Ti22WO48 in P2/m, monoclinic / r2SCAN+U / D_calc 4.40 g/cm3 / energy above the lowest-energy combination of other phases 58 meV per atom / DOS at the Fermi level 0.16 per eV per atom
LiHf2ZrS6 in P-31m, trigonal, (0001) face, slab: large / the study of adsorption in BEEF-vdW (on RPBE's structures) / BEEF-vdW ensemble uncertainty in the O adsorption energy 0.40 eV